Computed values

Formula & Symmetry & Case & Method & Result \\
\hline
cubic Ni$_2$Tm$_3$Zn & Fd$\bar{3}$m, no. 227 & - & PBE & a 12.26 Å \\
GaAlB2N4 & Amm2 & +1% uniaxial strain along [100] & PBEsol & a 2.833 Å; b lattice parameter 5.605 Å; c-axis lattice parameter 8.324 Å; mass per unit volume 4.381 g/cm3; mean nearest-neighbour (NN) spacing 1.695 Å; d$_{min}$(Ga–first shell) 1.885 Å \\